Computed values

hexagonal BiMn2Sb (P-6m2, No. 187); r²SCAN; crystal density: 7.96 g cm⁻³; signed distance to the hull of all other phases (positive above): -1 meV atom⁻¹; E_coh per atom: 2.96 eV/atom; density of states at the Fermi energy: 0.42 per eV per atom
tetragonal PbNa2SeBr2 (I4/mmm, No. 139); optB86b-vdW; crystal density: 4.90 g cm⁻³; signed distance to the hull of all other phases (positive above): 56 meV atom⁻¹
Sr2TeCl2 (P-3m1); r²SCAN+rVV10; crystal density: 3.93 g cm⁻³; signed distance to the hull of all other phases (positive above): 16 meV atom⁻¹; E_coh per atom: 4.36 eV/atom
tetragonal silver tetraiodomercurate(II) (Ag2HgI4) (P-42m, No. 111); r²SCAN; crystal density: 5.70 g cm⁻³; signed distance to the hull of all other phases (positive above): -2 meV atom⁻¹; E_coh per atom: 1.94 eV/atom; vs expt.: Ag2HgI4 (I-4): density 5.93 g/cm³
PtAu (R-3m); r²SCAN; crystal density: 19.94 g cm⁻³; signed distance to the hull of all other phases (positive above): 30 meV atom⁻¹; E_coh per atom: 4.52 eV/atom; density of states at the Fermi energy: 0.82 per eV per atom
tetragonal Cu2Ge2SiAs4 (I-4m2, No. 119); r²SCAN; crystal density: 5.27 g cm⁻³; signed distance to the hull of all other phases (positive above): 58 meV atom⁻¹; E_coh per atom: 3.54 eV/atom; density of states at the Fermi energy: 0.38 per eV per atom
Pd2Cu2H (P4/mmm); r²SCAN; crystal density: 10.13 g cm⁻³; signed distance to the hull of all other phases (positive above): 19 meV atom⁻¹; E_coh per atom: 3.76 eV/atom; density of states at the Fermi energy: 0.25 per eV per atom
ScAlNb2N4 (P-3m1); r²SCAN+rVV10; crystal density: 6.46 g cm⁻³; signed distance to the hull of all other phases (positive above): 57 meV atom⁻¹; E_coh per atom: 6.78 eV/atom
tetragonal Bi5Hg2Li5 (I4mm, No. 107); r²SCAN+rVV10; crystal density: 8.61 g cm⁻³; E_coh per atom: 2.19 eV/atom; density of states at the Fermi energy: 0.265 per eV per atom
wurtzite zinc(II) sulfide (P63mc, No. 186); r²SCAN; crystal density: 4.13 g cm⁻³; signed distance to the hull of all other phases (positive above): -597 meV atom⁻¹; E_coh per atom: 3.19 eV/atom; vs expt.: density 4.089 g/cm³ (wurtzite 2H, X-ray density); ZnS (phase not stated): cohesive energy 3.18 eV per atom (bulk 3D crystal)
monoclinic SnK2I4 (C2/m, No. 12); r²SCAN; crystal density: 3.39 g cm⁻³; signed distance to the hull of all other phases (positive above): 14 meV atom⁻¹; E_coh per atom: 2.62 eV/atom
rhombohedral H3B3O3 (R3, No. 146); r²SCAN+rVV10; crystal density: 1.34 g cm⁻³; signed distance to the hull of all other phases (positive above): 121 meV atom⁻¹; E_coh per atom: 5.17 eV/atom
hexagonal Mn2Cs3GeCl9 (P63/mmc, No. 194); r²SCAN+rVV10; crystal density: 3.61 g cm⁻³; signed distance to the hull of all other phases (positive above): 12 meV atom⁻¹; E_coh per atom: 3.55 eV/atom
hexagonal Ni2BaGe (P63/mmc, No. 194); r²SCAN; crystal density: 6.63 g cm⁻³; signed distance to the hull of all other phases (positive above): 38 meV atom⁻¹; E_coh per atom: 4.18 eV/atom; density of states at the Fermi energy: 0.71 per eV per atom
NaB3O5 (I-42d); r²SCAN+rVV10; crystal density: 1.90 g cm⁻³; signed distance to the hull of all other phases (positive above): 32 meV atom⁻¹; E_coh per atom: 6.36 eV/atom; vs expt.: (Na2O)0.25(B2O3)0.75 (alloy, amorphous): density 2.266 g/cm³ (annealed glass, batch composition, Archimedes in kerosene)
Li2(BF4)(BH4) (P-4); r²SCAN; crystal density: 1.49 g cm⁻³; signed distance to the hull of all other phases (positive above): 52 meV atom⁻¹; E_coh per atom: 4.12 eV/atom
Tl3(TeO3)F (R3m); r²SCAN; crystal density: 7.88 g cm⁻³; signed distance to the hull of all other phases (positive above): 34 meV atom⁻¹; E_coh per atom: 3.42 eV/atom
tetragonal PtCaGe3 (I4mm, No. 107); r²SCAN; crystal density: 7.60 g cm⁻³; signed distance to the hull of all other phases (positive above): 38 meV atom⁻¹; E_coh per atom: 4.47 eV/atom; density of states at the Fermi energy: 0.28 per eV per atom
tetragonal AuTcSc2 (P4/mmm, No. 123); r²SCAN; crystal density: 8.92 g cm⁻³; signed distance to the hull of all other phases (positive above): 11 meV atom⁻¹; E_coh per atom: 5.03 eV/atom; density of states at the Fermi energy: 0.50 per eV per atom
rhombohedral ScKTe2 (R-3m, No. 166); GGA-PBEsol; crystal density: 4.50 g cm⁻³
Mg2PI (R-3m); r²SCAN; crystal density: 3.34 g cm⁻³; signed distance to the hull of all other phases (positive above): 28 meV atom⁻¹; E_coh per atom: 2.96 eV/atom
Cu2SiSe3 (Cc); r²SCAN; crystal density: 5.25 g cm⁻³; signed distance to the hull of all other phases (positive above): 18 meV atom⁻¹; E_coh per atom: 3.69 eV/atom; vs expt.: density 5.237 g/cm³ (β, monoclinic, X-ray density)
BIBO (BiBO); r²SCAN; crystal density: 4.93 g cm⁻³; signed distance to the hull of all other phases (positive above): 12 meV atom⁻¹; E_coh per atom: 6.09 eV/atom; vs expt.: density 5.033 g/cm³ (α, single crystal)
Tl2S (P42/mnm); rev-vdW-DF2; crystal density: 5.29 g cm⁻³; density of states at the Fermi energy: 0.123 per eV per atom; vs expt.: Tl2S (carlinite, R-3): density 8.1 g/cm³ (directly measured on natural mineral grains)
monoclinic HgLi2I4 (Pm, No. 6); r²SCAN; crystal density: 4.59 g cm⁻³; signed distance to the hull of all other phases (positive above): 30 meV atom⁻¹; E_coh per atom: 2.15 eV/atom
PtO2 (Pbcn); r²SCAN; crystal density: 11.72 g cm⁻³; E_coh per atom: 4.38 eV/atom; vs expt.: PtO2 (phase not stated): density 10200 kg/m³, or 10.2 g/cm³ (298 K)
orthorhombic Ti2BiRbO6 (Amm2, No. 38); LDA; crystal density: 6.41 g cm⁻³
LiP2 (C2/m); r²SCAN; crystal density: 1.92 g cm⁻³; E_coh per atom: 3.18 eV/atom
rhombohedral PdSbPo (R3, No. 146); r²SCAN+rVV10; crystal density: 9.72 g cm⁻³; signed distance to the hull of all other phases (positive above): 5 meV atom⁻¹; E_coh per atom: 3.53 eV/atom; density of states at the Fermi energy: 0.43 per eV per atom
monoclinic GaNH2F2 (C2/m, No. 12); r²SCAN+rVV10; crystal density: 3.29 g cm⁻³; signed distance to the hull of all other phases (positive above): 47 meV atom⁻¹; E_coh per atom: 3.96 eV/atom
tetragonal NbCs2OF5 (I4mm, No. 107); r²SCAN; crystal density: 4.01 g cm⁻³; signed distance to the hull of all other phases (positive above): 7 meV atom⁻¹; E_coh per atom: 4.93 eV/atom
PdTeSe (P-3m1); r²SCAN+rVV10; crystal density: 7.90 g cm⁻³; signed distance to the hull of all other phases (positive above): 17 meV atom⁻¹; E_coh per atom: 3.54 eV/atom; density of states at the Fermi energy: 0.50 per eV per atom